Task: estimate the r2SCAN result for AlCa2Ga3Ir2 [Cm, #8].
Answer: DOS at E_F 0.47 per eV per atom

Q: What does r2SCAN give for Zn4As2P [Fd-3m]?
A: The Zn 3d electron count per atom (filled states) is 10, the barycentre of the filled part of the Zn 3d band referenced to the Fermi energy is -7.28 eV, the As 4s electron count per atom (filled states) is 1.8, the barycentre of the filled part of the As 4s band referenced to the Fermi energy is -10.95 eV, the As 4p electron count per atom (filled states) is 4.5 and the barycentre of the filled part of the As 4p band referenced to the Fermi energy is -2.91 eV.